Task: estimate the r²SCAN+rVV10 result for MoCl5 adsorbed on Ru(0001) precovered with 1 ML H in fcc hollows (associative (non-dissociative) adsorption at 0.99 nm⁻²).
Answer: shortest adsorbate–surface Cl–Ru distance 3.00 Å and largest-magnitude change in Mo-Cl bond length on adsorption (signed) 0.119 Å